First-principles data

- wurtzite AlN (P63mc), Y on Al's site next to a vacancy of Al, charge -1, spin 1, about Cs symmetry, nucleus: Al with 4 N at 1.86 to 1.90 Å, 1.86 Å from the atom with the most spin, mean of 2 alike: HSE (remark: the sign means little, as η is near 1) ²⁷Al quadrupolar coupling constant -3.23 MHz, asymmetry parameter of the electric-field-gradient (EFG) tensor 0.92
- alpha-aluminum oxide, nearest-neighbor La(Al)–Mg(Al) pair, charge 0, spin 1/2, about C1 symmetry, nucleus: Al with 6 O at 1.85 to 1.97 Å, 1.86 Å from the atom with the most spin: PBEsol on HSE06 geometries ²⁷Al quadrupolar coupling constant 2.37 MHz, Voronoi spin population of the atom -0.003 electrons